First-principles data

second intermediate in the aqueous cleavage of the W-O bond of WO2(OH)-OWO2OH (a cluster model of WO3) by NH2OH (by its O), 3 further explicit waters, etchant at 1 mol/L, a path on which the metal first binds the new group; at this point: with the bond whole and a new group other than water on the metal by ωB97M-V/SMD//B3LYP-D4 -> Wiberg bond order between the central W and the leaving O 0.31, IAO partial charge of the central W 2.04 e, partial charge on the leaving oxygen from intrinsic atomic orbital analysis -0.85 e